formula, symmetry, case, theory, avg. NN distance rNN [Å], min. O–1NN distance [Å], maximum distance from O to its first-shell neighbors [Å]
Ba2MnFeO6, "P4/mmm, no. 123", "-2.4% strain along the [100] axis, no transverse cell relaxation", PBEsol, 2.086, 1.903, 1.955